Task: estimate the r2SCAN with HSE06 band edges result for a missing O atom in CaGeSiO₅ (C2/c) (8f site at (0.19, 0.43, 0.91)).
Answer: zero-phonon line (ZPL) for hole capture at q = 0 3.16 eV, relaxation energy E_rel (hole capture, initial charge 0) 1.78 eV, average phonon energy for hole capture in charge state 0 49 meV, classical barrier ΔE_b for non-radiative hole capture in the 0 charge state 0.27 eV, E_em (radiative h⁺ capture, initial charge 0) 1.38 eV and luminescence band width at room temperature for capture of a hole by the defect with charge 0 0.81 eV

Task: estimate the r²SCAN result for the (310) surface of Bi2TiO5 (Cmc21) (ending in O over O).
Answer: surface energy per unit area 0.61 J m⁻²